GaAlF4 (C2/m) by r2SCAN + spin-orbit coupling => VB spin splitting 0.00 meV, linear spin-splitting coefficient for holes 0.00 eV Å, conduction-band spin splitting Δc 0.00 meV, conduction-band spin-splitting coefficient α 0.00 eV Å
C₂₀H₁₄CuO₁₀ (P1̄) by HSE06 => computed direct gap Eg^dir 3.45 eV